Calculated properties

At the DFT-PBEsol level, a neutral V interstitial in Ba3Hf2VO9 in P-3m1 (30-atom cell) shows a DOS spin polarization near EF of 67.63 %, a net μ_spin per cell of 6 Bohr magnetons and a maximum site-projected spin moment of 1.951 Bohr magnetons.
At the DFT-r2SCAN level, substitutional copper on the cobalt site in CoLaAs2 in C2/m, monoclinic (substitution level 1/8) (remark: doubtful: the cells may differ in a second way, such as a distortion that only some of them made, so their differences needn't come from the stated change) shows an a-axis lattice constant of 5.771 Å, a cell parameter along the b axis of 5.772 Å, a c-axis lattice parameter of 10.31 Å and a change in cell volume per atom of 1.193 %.
According to DFT-r2SCAN, the (110) surface of TlCuZrSe3 in Cmcm (11.0 Å film) has an EA of 4.17 eV.
According to PET-OMat-S+D3(BJ) (machine-learned potential), Bi2Sb2Te3(11-20) in R-3m, rhombohedral (10.9 Å thick film) has a surface formation energy of 0.56 J/m².